At the r2SCAN+rVV10 level, the reaction [C2H6N]* + AlMe2(OiPr) → Me* + [C2H6N]AlMe(OiPr) (AlMe2(OiPr) = isopropoxodimethylaluminium) at a full inhibitor layer of bis(dimethylamino)dimethylsilane (bound by SiMe2(NMe2)2 → SiC4H12N* + C2H6N*; 1.3 per nm²) on clean W(110) (1.48 nm² supercell) shows a reacting Al···N separation at the transition state of 3.10 Å, a reacting Al···C separation at the transition state of 2.26 Å, a reacting C···W separation at the transition state of 3.93 Å and a reacting N···W separation at the transition state of 2.29 Å.